DFT-HSE06 gives a $\mathrm{N_{Si}}$-$\mathrm{Al_{Si}}$ pair in c-silicon (charge -1, spin 1/2, about Cs symmetry, nucleus: Si with 4 Si at 2.35 to 2.36 Å, 3.77 Å from the atom with the most spin) (remark: the isotropic part lacks core polarization) an A$_{iso}$(²⁹Si) of -31.8 MHz and an anisotropic ²⁹Si hyperfine constant b (A∥ = a + 2b) of -3.43 MHz.